Computed values

| Formula | Symmetry | Method | Result |
|---|---|---|---|
| AgMg6Sc3 | P2_1/m, monoclinic | r2SCAN | electrons per atom (filled shells, Sc 3d) 2.1; band centre from the Fermi level (filled shells, Sc 3d) -0.96 eV; electrons per atom (filled shells, Ag 4d) 9.9; band centre from the Fermi level (filled shells, Ag 4d) -5.24 eV |
| Al5NiRh4 | P4/mmm, tetragonal | r2SCAN | electrons per atom (filled shells, Ni 3d) 8.9; band centre from the Fermi level (filled shells, Ni 3d) -2.51 eV; electrons per atom (filled shells, Rh 4d) 8.5; band centre from the Fermi level (filled shells, Rh 4d) -3.59 eV; electrons per atom (filled shells, Al 3p) 2.1; band centre from the Fermi level (filled shells, Al 3p) -4.80 eV |
| Cu2F8Y | I422, tetragonal | r2SCAN | mean Bader charge (Y) 2.43 e; mean Bader charge (Cu) 1.51 e; mean Bader charge (F) -0.68 e |
| MgTeO3·6H2O | R3 | r2SCAN+rVV10 | volume 8.8 Å³/atom |
| PuO(OH) | P21/m | r2SCAN | hole mass (along b) 10 m_e; hole mass (at 14° from the normal to the bc plane) 48 m_e |
| RbBSe3 | P21/c | r2SCAN+rVV10 | shear modulus 10.7 GPa; Young's modulus 27.0 GPa; Poisson ratio 0.26; density 4.19 g/cm³; hydrostatic bulk modulus 18.3 GPa; universal anisotropy index 1.6 |
| Ag3F3I | C2/m, monoclinic | r2SCAN | field gradient Vzz (I) -50.5 ×10²¹ V/m²; field gradient's asymmetry (I) 0.70; quadrupole coupling size (I) 840 MHz; highest NQR line (I) 233 MHz |
| B2GeO8Tb2 | Pbcn, orthorhombic | r2SCAN | bulk over shear modulus 1.86; longitudinal sound speed 6.28 km/s; transverse sound speed 3.52 km/s; mean sound speed 3.91 km/s; Debye temperature 532 K; minimum lattice thermal conductivity 1.5 W/(m K) |
| PdRh | R-3m, rhombohedral | r2SCAN | volume 14.3 Å³/atom |
| CuPdSn4 | I4/mcm, tetragonal | r2SCAN | nearest neighbours (Pd–Sn) 2.85 Å; nearest neighbours (Cu–Sn) 2.90 Å |
| BePt | Pm-3m, cubic | r2SCAN | states at the Fermi level 0.41 per eV per atom |
| Bi2GeO5 | C2/c, monoclinic | r2SCAN + spin-orbit coupling | valence spin splitting 0.00 meV; valence spin splitting coefficient α 0.00 eV Å; conduction spin splitting 0.00 meV; conduction spin splitting coefficient α 0.00 eV Å |